Calculated properties

gas-phase dissociative electron attachment e⁻ + (CF3CO)2O → CF3C(O)OCO⁻ (as loosely held pieces) + CF3, parent molecule: trifluoroacetic anhydride by PBE0-D3(BJ)//ωB97X-D3(BJ) (remark: not checked against measurements) -> thermochemical threshold E_th(0 K) -0.20 eV
amorphous In-Ga-Zn oxide (In:Ga:Zn = 1:1:2), O atom (bonded to 1 In, 1 Ga and 2 Zn; 3.10 Å from the defect) at an O vacancy holding one H (charge -1; as H on metal; the missing O was bonded to 3 In and 1 Zn; nearest metals Zn at 1.9 Å, In at 2.2 Å, In at 2.6 Å, In at 3.1 Å and Zn at 3.7 Å) by LAK on r²SCAN geometries (remark: such values missed their lab check; a learned potential made the glass; metals trap two of the electrons, and in HSE06 such forms are almost never as stable as charge +1; includes a lasting rearrangement of the glass) -> ¹⁷O QCC (C_Q) 2.77 MHz
HF adsorbed on Mo(111) by detailed balance with unit sticking on RPBE//rev-vdW-DF2 (remark: the same calculation in rev-vdW-DF2 missed its lab check on binding energies) -> log10(k_des/s⁻¹) at 200 °C 11.9, log10(k_des/s⁻¹) at 300 °C 12.3, log10(k_des/s⁻¹) at 400 °C 12.6
gas-phase dissociation NiCl2(py) → NiCl2 + pyridine, py: pyridine by B2GP-PLYP-D3(BJ)//ωB97X-D3(BJ) (remark: not checked against measurements) -> bond dissociation energy (BDE) at 0 K 1.50 eV
180° wall between polar domains on the (31-40) plane of wurtzite MgSe, IDB*-type boundary kinked every 3½ cells, advancing by displacement of its kinks by r²SCAN+rVV10 (remark: not checked against measurements) -> domain wall energy per unit area 92.8 mJ/m², Peierls barrier of the domain wall per unit area 46.5 mJ/m², electric field that suppresses the barrier to collective motion of the entire domain wall at 0 K 19 MV/cm, polarization jump across the domain wall 101.0 μC/cm²
gas-phase reaction [La(OiPr)3]2 → 2 La(OiPr)3 by ωB97M-V//PBE0-D3(BJ) (remark: not checked against measurements) -> 298 K dissociation enthalpy 236.5 kJ/mol, ΔG_rxn at 298 K and 1 bar 165 kJ/mol, ΔG_rxn at 500 K and 1 bar 114 kJ/mol, ΔG_rxn at 700 K and 1 bar 63 kJ/mol
Si2N2O [Cmc21], nitrogen vacancy paired with antisite oxygen on the nitrogen sublattice, charge +1, spin 1/2, about C1 symmetry, nucleus: Si with 1 O at 1.61 Å and 2 N at 1.70 to 1.72 Å, with the most spin by PBEsol on HSE06 geometries (remark: this charge is never the stable one; the isotropic part lacks core polarization) -> ²⁹Si isotropic hf coupling (A_xx + A_yy + A_zz)/3 -352 MHz, ²⁹Si anisotropic HFCC A_aniso (A∥ = A_iso + 2A_aniso) -30.1 MHz
InGaZnO4 in the amorphous state, Ga atom (with a share of the trapped electrons; neighbours O at 1.90, 1.91, 1.92 and 2.32 Å; nearest metal Ga at 2.71 Å; 1.67 Å from the defect) at an O vacancy (charge 0; the missing O was bonded to 1 In, 2 Ga and 1 Zn; nearest metals Ga at 1.5 Å, Ga at 1.7 Å, Zn at 2.2 Å, In at 2.4 Å and Ga at 3.5 Å) by LAK on r²SCAN geometries (remark: such values missed their lab check; a learned potential made the glass; the sign means little, as η is near 1) -> ⁷¹Ga quadrupole coupling constant (C_Q) 7.6 MHz, asymmetry parameter η of the electric field gradient tensor 0.95
Co at the Σ9 symmetric tilt grain boundary with [1-10] tilt axis and (114) habit plane in fcc Rh, one solute per 1.23 nm² of boundary area by r2SCAN meta-GGA (remark: only its sign was checked against measurements; the host has moments that may be an artifact; the fracture surfaces are metastable) -> Δ(2γ_int) per solute atom in the Rice-Wang model, solute in the as-cleaved position (negative = embrittling) -0.01 eV, change in work of separation per unit area (solute left in its as-cleaved position) 0.00 J/m²
perovskite (BaTiO3)_8 containing 5 substitutional Ca at Ba positions, a single unstressed quasi-random cell by DFT (PBEsol) (remark: not checked against measurements; the perovskite cell's tilts and polarity may come from its cation order) -> ΔE_f w.r.t. 0.375 BaTiO3 + 0.625 CaTiO3 (both perovskite) 146.0 meV per formula unit
GaN (wurtzite), Zn content 33.3% and Ta content 16.7% of cation sites, 0 GPa, one Ga24Zn16Ta8N48 quasirandom supercell, spatially uniform +P to −P switching through P6_3/mmc by r²SCAN+rVV10 (remark: not checked against measurements) -> ferroelectric switching barrier 210.1 meV per formula unit, energy difference between the reversed and initial states at fixed dopant positions -6.9 meV per formula unit, spontaneous polarization P_s (half the switched charge along c) 122.3 μC/cm²
clean Ir(111) surface, surface Ir atom (bonded to 9 Ir, and to Al of the adsorbate; level with the adsorbate-free surface's top heavy atom) beside intact adsorbed AlMe2(OiPr), θ = 0.98 nm⁻² by r²SCAN on r²SCAN+rVV10 geometries (remark: partly dissociated, with a bond stretched by over 18%) -> initial-state Bader charge of Ir (no core hole) -0.54 e, net Bader charge of the core-ionized iridium atom, core-hole charge included -0.64 e